TASK run on an O vacancy with 2 N in place of 2 O beside it near the interface of amorphous HfO2 on amorphous In2O3, 1.0 Å into the amorphous HfO2 from interface 1 (remark: one site in one model; a metastable level in HSE06; the defect moves or rebonds away from this site; includes a wider rearrangement of the stack; the same calculation in HSE06 missed its lab check) finished: E(+1/0) − E_V, with E_V of amorphous In₂O₃ = 1.55 eV